First-principles data

PBEsol gives a (100) film of Sc2Ni2In (about 7 Å thick (on the ordered crystal's own axes), with Pd for the outermost Ni) a mean nearest-neighbor separation of 2.610 angstrom, a thickness between the outermost atoms of 5.654 angstrom and a nearest-neighbor distance between a substituted site and the rest of the film of 2.638 angstrom.
r2SCAN predicts that a (100) slab of Ca$_2$Pd$_2$In$_3$ in #12 (9.5 Å film) has a mean nearest-neighbor separation of 2.764 angstrom, a separation of the film's two opposite outermost atomic planes of 7.464 angstrom and a minimum nearest-neighbour distance of 2.714 angstrom.
r2SCAN gives the (110) surface of Ti4NiZn in P4/mmm (6.3 Å film) a mean nearest-neighbor separation of 2.621 angstrom, a separation of the film's two opposite outermost atomic planes of 4.238 angstrom and a minimum nearest-neighbour distance of 2.425 angstrom.
PBEsol predicts that the (100) surface of Co<sub>2</sub>Ge<sub>2</sub>Tm in I4/mmm (3.9 Å slab) has a mean nearest-neighbor separation of 2.409 angstrom, a separation of the film's two opposite outermost atomic planes of 2.696 angstrom and a minimum nearest-neighbour distance of 2.329 angstrom.